Computed values

formula & symmetry & theory & theoretical band-gap energy [eV] \\
\hline
iridium trioxide (IrO3) & R-3c, No. 167 & r²SCAN & 0.00 \\